Q: What does r2SCAN+rVV10 give for tricarbonyl(cycloheptatriene)molybdenum adsorbed on a full inhibitor layer of acetic acid (bound by AcOH + NH2* → C2H3O2* + NH3; 4.3 per nm²) on amorphous Si3N4 with surface densities of 4.3 NH2 and 4.3 NH per nm² (1.16 nm² of surface per supercell) (remark: one patch of a glass that a learned potential made; the slab has a lower form)?
A: The shortest distance from the molecule's H to an inhibitor's O is 2.34 Å, the height of the precursor's Mo above the undisturbed layer's top heavy atom is 1.8 Å and the net Bader charge of the adsorbed molecule is 0.00 e.

Task: estimate the r2SCAN+rVV10 result for bis(ethylcyclopentadienyl)ruthenium adsorbed on a full inhibitor layer of trimethoxy(propyl)silane (bound by Si(nPr)(OMe)3 + H* → SiC5H13O2* + CH4O; 2.8 per nm²), less one molecule per cell, on non-crystalline SiO2 with 4.1 surface OH groups per square nanometer (1.45 nm² of surface per supercell) (remark: one patch of a glass that a learned potential made; the slab has a lower form).
Answer: shortest distance from the molecule's H to an inhibitor's O 2.30 Å, height of the precursor's Ru above the undisturbed layer's top heavy atom 0.5 Å and net Bader charge of the adsorbed molecule 0.02 e

Q: What does r2SCAN+rVV10 give for bis(cyclopentadienyl)dihydridomolybdenum adsorbed on a full inhibitor layer of acetic acid (bound by AcOH → C2H3O2* + ½ H2; 7.4 per nm²) on bare W(110) surface (1.48 nm² of surface per supercell)?
A: The shortest distance from the molecule's H to an inhibitor's O is 2.27 Å, the height of the precursor's Mo above the undisturbed layer's top heavy atom is 4.5 Å and the net Bader charge of the adsorbed molecule is -0.02 e.

Task: estimate the r2SCAN+rVV10 result for tricarbonyl(trimethylenemethane)ruthenium adsorbed on a full inhibitor layer of methanesulfonic acid (bound by MeSO3H → CH3SO3* + ½ H2; 5.4 per nm²) on bare Cu(111) surface (1.48 nm² of surface per supercell) (remark: the reference layer relaxed to a lower form).
Answer: shortest distance from the molecule's H to an inhibitor's O 2.35 Å, height of the precursor's Ru above the undisturbed layer's top heavy atom 3.7 Å and net Bader charge of the adsorbed molecule 0.00 e

Task: estimate the r2SCAN+rVV10 result for dicarbonyl(cyclopentadienyl)(ethyl)ruthenium adsorbed on a full inhibitor layer of acetylacetone (enol) (bound by Hacac → C5H7O2* + ½ H2; 2.5 per nm²) on bare Ru(0001) surface (1.57 nm² of surface per supercell).
Answer: shortest distance from the molecule's H to an inhibitor's O 2.54 Å, height of the precursor's Ru above the undisturbed layer's top heavy atom 0.4 Å and net Bader charge of the adsorbed molecule -0.01 e

Task: estimate the r2SCAN+rVV10 result for bis(ethylcyclopentadienyl)ruthenium adsorbed on a full inhibitor layer of ethanol (bound by EtOH + OH* → C2H5O* + H2O; 4.1 per nm²), less one molecule per cell, on non-crystalline TiO2 with 4.1 surface OH groups per square nanometer (1.46 nm² of surface per supercell) (remark: one patch of a glass that a learned potential made).
Answer: shortest distance from the molecule's H to an inhibitor's O 2.36 Å, height of the precursor's Ru above the undisturbed layer's top heavy atom 0.4 Å and net Bader charge of the adsorbed molecule 0.02 e

Q: What does r2SCAN+rVV10 give for bis(cyclopentadienyl)dihydridomolybdenum adsorbed on a full inhibitor layer of acetylacetone (enol) (bound by Hacac → C5H7O2* + ½ H2; 3.3 per nm²), less one molecule per cell, on bare Mo(110) surface (1.54 nm² of surface per supercell)?
A: The shortest distance from the molecule's H to an inhibitor's O is 2.37 Å, the height of the precursor's Mo above the undisturbed layer's top heavy atom is 2.7 Å and the net Bader charge of the adsorbed molecule is -0.02 e.

Q: What does r2SCAN+rVV10 give for tetrakis(dimethylamido)hafnium adsorbed on a full inhibitor layer of acetic acid (bound by AcOH + OH* → C2H3O2* + H2O; 5.7 per nm²) on Co native oxide surface model: wurtzite CoO(0001), 5.7 OH/nm², all bridging (1.40 nm² of surface per supercell)?
A: The shortest distance from the molecule's H to an inhibitor's O is 2.30 Å, the height of the precursor's Hf above the undisturbed layer's top heavy atom is 3.1 Å and the net Bader charge of the adsorbed molecule is 0.01 e.

Task: estimate the r2SCAN+rVV10 result for tricarbonyl(trimethylenemethane)ruthenium adsorbed on a full inhibitor layer of acetylacetone (enol) (bound by Hacac → C5H7O2* + ½ H2; 2.4 per nm²) on bare Pt(111) (1.67 nm² cell).
Answer: shortest distance from the molecule's H to an inhibitor's O 2.39 Å, height of the precursor's Ru above the undisturbed layer's top heavy atom 2.7 Å and net Bader charge of the adsorbed molecule -0.01 e